DFT results

LaYInGa, (110) film, about 8 Å thick; HISS+SOC; density of electronic states g(E) within roughly 0.2 eV on either side of the Fermi level: 0.823 states/eV per atom
Cd3SeTe2 in P-4m2, As substituting for Te (site 2 of 3), 1 in 8; hybrid DFT (HSE06); computed max. energy gap near E_F: 1.042 eV; computed energy gap between occupied and unoccupied states: 0.000 eV
KYSiS₄ in P2₁, No. 4, Zr_{Y} defect, site fraction 1/4; DFT (r2SCAN); net spin magnetic moment per cell: 1 Bohr magnetons; largest single-site spin moment (m_max): 0.589 Bohr magnetons
Sc₄Pt₂AuAg in R-3m, No. 166, V_{Pt}⁰ defect, 32-atom cell, μ_i = μ_i(pure element); DFT (PBEsol); defect formation energy: 2.99 eV